r²SCAN predicts that Ru3PtAl4 [Pmmm] has a states at Fermi level with spin-orbit coupling of 0.52 per eV per atom and a cohesive energy with spin-orbit coupling of 5.60 eV/atom.